Computed values

DFT-PBE gives NiAgCu2 [#160] (ε_[0001] = -2%, uniaxial) an atomic volume of 13.1 Å³ per atom.